With r2SCAN+U+rVV10, we obtain for orthorhombic sodium tetrachloroferrate(III) (NaFeCl₄) in P2₁2₁2₁ an elastic stiffness constant C11 of 29.3 GPa, an elastic stiffness constant C12 of 12.4 GPa, an elastic stiffness constant C13 of 11.2 GPa, an elastic stiffness constant C22 of 26.3 GPa, an elastic stiffness constant C23 of 10.4 GPa and an elastic stiffness constant C33 of 24.5 GPa.

Calculations on Be3Mn4Ge3O12S in P-43n with r2SCAN+U yield an elastic stiffness constant C11 of 153 GPa, an elastic stiffness constant C12 of 90.9 GPa and an elastic stiffness constant C44 of 48.1 GPa.

With r²SCAN, we obtain for Mg2Pd5 in C2/c an elastic stiffness constant C44 of 40.4 GPa, an elastic stiffness constant C55 of 61.1 GPa, an elastic stiffness constant C66 of 37.8 GPa, an elastic stiffness constant C15 of 7.9 GPa, an elastic stiffness constant C25 of -20.1 GPa and an elastic stiffness constant C35 of 3.9 GPa.

With r2SCAN+rVV10, we obtain for monoclinic Cd1 Cu2 Ge1 Se2 Te2 in C2 an elastic stiffness constant C44 of 32.5 GPa, an elastic stiffness constant C55 of 20.6 GPa, an elastic stiffness constant C66 of 33.2 GPa, an elastic stiffness constant C15 of -9.9 GPa, an elastic stiffness constant C25 of 0.3 GPa and an elastic stiffness constant C35 of 7.9 GPa.

Calculations on monoclinic Ag1 Ca3 Ga3 in C2/m with r²SCAN yield an elastic stiffness constant C11 of 66.8 GPa, an elastic stiffness constant C12 of 38.7 GPa, an elastic stiffness constant C13 of 34.2 GPa, an elastic stiffness constant C22 of 72.4 GPa, an elastic stiffness constant C23 of 30.3 GPa and an elastic stiffness constant C33 of 77.9 GPa.

Calculations on CsCl-type HoHg with r²SCAN yield an elastic stiffness constant C11 of 104 GPa, an elastic stiffness constant C12 of 63.9 GPa and an elastic stiffness constant C44 of 40.8 GPa.

Calculations on triclinic Li4 Mo1 O5 in P1̄ with r²SCAN yield an elastic stiffness constant C24 of -28.4 GPa, an elastic stiffness constant C25 of 13.9 GPa, an elastic stiffness constant C26 of 19.6 GPa, an elastic stiffness constant C34 of 11.1 GPa, an elastic stiffness constant C35 of -15.9 GPa and an elastic stiffness constant C36 of 14.8 GPa.

Calculations on orthorhombic Al1 N4 Zr6 in Cmcm with r²SCAN yield an elastic stiffness constant C11 of 318 GPa, an elastic stiffness constant C12 of 125 GPa, an elastic stiffness constant C13 of 120 GPa, an elastic stiffness constant C22 of 315 GPa, an elastic stiffness constant C23 of 128 GPa and an elastic stiffness constant C33 of 319 GPa.

Calculations on hexagonal Al5 Ba4 Ca1 In1 in P6̄m2 with r²SCAN yield an elastic stiffness constant C11 of 59.9 GPa, an elastic stiffness constant C12 of 9.0 GPa, an elastic stiffness constant C13 of 18.0 GPa, an elastic stiffness constant C33 of 62.6 GPa and an elastic stiffness constant C44 of 13.2 GPa.

With r²SCAN, we obtain for monoclinic Ag3 O14 P2 Sb3 in P2₁/c an elastic stiffness constant C44 of 67.1 GPa, an elastic stiffness constant C55 of 54.3 GPa, an elastic stiffness constant C66 of 37.4 GPa, an elastic stiffness constant C15 of 9.8 GPa, an elastic stiffness constant C25 of -13.0 GPa and an elastic stiffness constant C35 of -30.0 GPa.

With r²SCAN, we obtain for inverse spinel copper(II) gallate in Imma an elastic stiffness constant C11 of 354 GPa, an elastic stiffness constant C12 of 108 GPa, an elastic stiffness constant C13 of 155 GPa, an elastic stiffness constant C22 of 372 GPa, an elastic stiffness constant C23 of 153 GPa and an elastic stiffness constant C33 of 247 GPa.

Calculations on NiCrO(PO4) in C2/c with r2SCAN+U yield an elastic stiffness constant C44 of 103 GPa, an elastic stiffness constant C55 of 113 GPa, an elastic stiffness constant C66 of 104 GPa, an elastic stiffness constant C15 of -24.9 GPa, an elastic stiffness constant C25 of -4.1 GPa and an elastic stiffness constant C35 of 8.6 GPa.

With r²SCAN, we obtain for orthorhombic Si2 Y1 Zr1 in Amm2 an elastic stiffness constant C11 of 219 GPa, an elastic stiffness constant C12 of 91.3 GPa, an elastic stiffness constant C13 of 43.1 GPa, an elastic stiffness constant C22 of 193 GPa, an elastic stiffness constant C23 of 60.5 GPa and an elastic stiffness constant C33 of 246 GPa.

Calculations on triclinic Ag1 Cu5 F12 in P1̄ with r²SCAN yield an elastic stiffness constant C24 of -0.4 GPa, an elastic stiffness constant C25 of -3.4 GPa, an elastic stiffness constant C26 of -0.3 GPa, an elastic stiffness constant C34 of 1.1 GPa, an elastic stiffness constant C35 of -11.6 GPa and an elastic stiffness constant C36 of -5.6 GPa.

Calculations on TiCoNiCu in Pmmm with r²SCAN yield an elastic stiffness constant C44 of 124 GPa, an elastic stiffness constant C55 of 129 GPa and an elastic stiffness constant C66 of 133 GPa.

Calculations on rhombohedral Bi3 Ce1 K3 Se8 in R3̄m with r2SCAN+rVV10 yield an elastic stiffness constant C11 of 69.1 GPa, an elastic stiffness constant C12 of 19.9 GPa, an elastic stiffness constant C13 of 18.9 GPa, an elastic stiffness constant C33 of 43.5 GPa, an elastic stiffness constant C44 of 18.8 GPa and an elastic stiffness constant C14 of -8.5 GPa.

With r²SCAN, we obtain for hexagonal Au1 In3 Mg3 Pd2 in P6̄2m an elastic stiffness constant C11 of 151 GPa, an elastic stiffness constant C12 of 64.1 GPa, an elastic stiffness constant C13 of 67.6 GPa, an elastic stiffness constant C33 of 93.2 GPa and an elastic stiffness constant C44 of 45.5 GPa.

Calculations on tetragonal Ba2 In1 Rh4 Sn3 in P4̄m2 with r²SCAN yield an elastic stiffness constant C11 of 127 GPa, an elastic stiffness constant C12 of 61.9 GPa, an elastic stiffness constant C13 of 79.2 GPa, an elastic stiffness constant C33 of 112 GPa, an elastic stiffness constant C44 of 34.1 GPa and an elastic stiffness constant C66 of 22.0 GPa.

With r²SCAN, we obtain for tetragonal Ag5 F4 Se1 in I4/m an elastic stiffness constant C16 of 8.8 GPa.

With r2SCAN+U, we obtain for triclinic Co1 Ni1 O3 in P1̄ an elastic stiffness constant C24 of 7.1 GPa, an elastic stiffness constant C25 of 0.2 GPa, an elastic stiffness constant C26 of 1.0 GPa, an elastic stiffness constant C34 of 1.9 GPa, an elastic stiffness constant C35 of -2.9 GPa and an elastic stiffness constant C36 of -1.6 GPa.

Calculations on triclinic calcium magnesium diphosphate (CaMgP₂O₇) in P1̄ with r²SCAN yield an elastic stiffness constant C44 of 43.0 GPa, an elastic stiffness constant C55 of 68.5 GPa, an elastic stiffness constant C66 of 53.2 GPa, an elastic stiffness constant C14 of 3.3 GPa, an elastic stiffness constant C15 of -6.9 GPa and an elastic stiffness constant C16 of -5.6 GPa.

With r²SCAN, we obtain for orthorhombic Ge1 Lu1 Pd1 in Imm2 an elastic stiffness constant C11 of 204 GPa, an elastic stiffness constant C12 of 60.8 GPa, an elastic stiffness constant C13 of 123 GPa, an elastic stiffness constant C22 of 173 GPa, an elastic stiffness constant C23 of 74.2 GPa and an elastic stiffness constant C33 of 204 GPa.

Calculations on NaMgH3 in Pnma with r²SCAN yield an elastic stiffness constant C44 of 35.9 GPa, an elastic stiffness constant C55 of 25.3 GPa and an elastic stiffness constant C66 of 37.5 GPa.

With r²SCAN, we obtain for rhombohedral Al1 B6 O18 Sr6 Y1 in R3̄ an elastic stiffness constant C15 of 7.0 GPa.